Computed values

Formula; Space group; Theory; Remark; Formation energy referenced to the Fm-3m phases of CdO and ZnO [meV/atom]
ZnCd3O4; Pm-3m; PBE+D3(BJ); doubtful: it includes the strain energy of another functional's geometry; 70.89